{"formula": "CNH2_ad → CNH_ad + H_ad on IrSi (011) (Si-terminated, axes b < a < c)", "xc": "r²SCAN+rVV10//rev-vdW-DF2", "remark": "the same calculation in rev-vdW-DF2 missed its lab check", "energy barrier for the surface reaction from the adsorbed initial state [eV]": 1.02}
{"formula": "gas-phase reaction Zr(NHMe)4 → ZrH(NHMe)3 + HN=CH2", "xc": "transition-state theory on r²SCAN-D4//ωB97M-V", "remark": "not checked against measurements; the saddle lies below the separated products", "log10 k∞ (s⁻¹) at 200 °C": -5.7, "log10 k∞ (s⁻¹) at 300 °C": -2.5, "log10 k∞ (s⁻¹) at 400 °C": -0.2}
{"formula": "a-InGaZnO4 at a low density of 4.75 g/cm³", "case": "O atom (bonded to 1 In and 3 Zn; 3.27 Å from the defect) at interstitial H (charge +1; as a hydroxyl; nearest metals In at 2.5 Å, In at 2.6 Å, In at 2.7 Å, Zn at 2.9 Å and Ga at 3.2 Å)", "xc": "LAK on r²SCAN geometries", "remark": "such values missed their lab check; a learned potential made the glass", "C_Q (e²qQ/h) of ¹⁷O [MHz]": 3.00}
{"formula": "monoclinic HfO2", "sg": "P21/c", "case": "Sc on Hf's site, charge 0, spin 1/2, about C1 symmetry, nucleus: Hf with 7 O at 2.03 to 2.21 Å, 2.14 Å from the atom with the most spin", "xc": "HSE06 hybrid DFT", "remark": "a lower, rearranged state exists; the isotropic part lacks core polarization", "¹⁷⁷Hf A-tensor eigenvalue of smallest magnitude [MHz]": -17.6, "¹⁷⁷Hf A-tensor eigenvalue of intermediate magnitude [MHz]": -18.7, "¹⁷⁷Hf HFC principal value A_ii (greatest in magnitude) [MHz]": -20.5}
{"formula": "methanol/Ru(0001) adsorption system with a clean substrate surface", "case": "coverage 0.99 per nm², intact", "xc": "vdW-DF2", "shortest bond length between an O atom of the adsorbate and an Ru atom of the surface [Å]": 2.37}
{"formula": "CuAu-ordered Ga0.5Al0.5As", "sg": "P-4m2, no. 115", "case": "W at the Ga position, an ordered alloy", "xc": "r2SCAN meta-GGA", "Bader charge of the W atom in charge state +1 [e]": 1.00}
{"formula": "gas-phase reaction BMe2(tBu) → BMe2 + tBu", "xc": "a collision-limit estimate on PBE0-D3(BJ)", "remark": "not checked against measurements", "upper limit of log10 k∞ (k∞ in s⁻¹) at 200 °C": -20.2, "upper limit of log10 k∞ (k∞ in s⁻¹) at 300 °C": -13.1, "upper limit of log10 k∞ (k∞ in s⁻¹) at 400 °C": -8.2}
{"formula": "amorphous In-Ga-Zn oxide (In:Ga:Zn = 4:2:3)", "case": "O atom (bonded to 1 Ga and 3 Zn; 3.26 Å from the defect) at interstitial H (charge +1; as a hydroxyl; nearest metals Zn at 2.3 Å, Zn at 2.4 Å, In at 2.7 Å, In at 2.8 Å and Ga at 2.9 Å)", "xc": "r2SCAN meta-GGA", "remark": "such values missed their lab check; a learned potential made the glass; the structure isn't a minimum in HSE06; includes a lasting rearrangement of the glass", "C_Q (e²qQ/h) of ¹⁷O [MHz]": 3.43, "electric-field-gradient (EFG) asymmetry η": 0.70}
{"formula": "NiSi(010) (Pnma, b < a and b < c) with 14.2 F atoms per nm² adsorbed on the clean surface", "case": "removal of one surface atom as NiF2(g), 1.13 nm² cell", "xc": "rev-vdW-DF2//r²SCAN+rVV10", "remark": "not checked against measurements; a rebuilt layer, which a real surface needn't reach; an upper bound; the starting surface has a lower form", "minimum removal energy over the sites sampled, any ligands coming from the surface [eV]": 5.57}
{"formula": "an O vacancy near the interface of orthorhombic Hf0.5Zr0.5O2(100) on amorphous SiO2", "case": "4.4 Å into the amorphous SiO2 from interface 1, at a site bonded to 2 Si, Fermi level at the VBM of orthorhombic Hf0.5Zr0.5O2, against O2 molecules", "xc": "r2SCAN meta-GGA", "remark": "one site in one model; not converged with the cell's size; not checked against measurements", "formation energy for a defect charge of +2 [eV]": -0.86}
{"formula": "amorphous mixed oxide of indium, gallium and zinc in the atomic proportions 1:3:2", "case": "O atom (bonded to 2 In and 2 Zn at 1.95 to 2.19 Å), defect-free, quenched sample 3", "xc": "LAK on r²SCAN geometries", "remark": "such values missed their lab check; a learned potential made the glass; the sign means little, as η is near 1", "C_Q (e²qQ/h) of ¹⁷O [MHz]": 1.75}
{"formula": "one Au atom on free-standing pristine monolayer 1H-WSe2, at 6% biaxial tension", "xc": "r²SCAN+rVV10", "remark": "this method missed its lab check", "E_b at the lowest-energy site, relative to the free atom (positive = bound) [eV]": 1.00, "transition-state energy for penetration relative to the free atom [eV]": 0.18, "relative energy of the deepest site (zero: Au atom in its bulk) [eV]": 2.82, "transition-state energy of through-layer migration, bulk gold as reference [eV]": 3.99}